wurtzite GaN (space group P63mc), P on N's site next to interstitial H, charge 0, spin 1/2, about Cs symmetry, nucleus: Ga with 3 N at 1.93 Å and 1 P at 2.22 Å, 2.51 Å from the atom with the most spin, mean of 2 alike
functional: r2SCAN on HSE06 geometries
remark: this charge is never the stable one; the isotropic part lacks core polarization; in a test radical the isotropic part was over 25% off the all-electron value
isotropic ⁶⁹Ga hyperfine coupling a: 112 MHz
axial ⁶⁹Ga hyperfine coupling b (A∥ = a + 2b): 7.53 MHz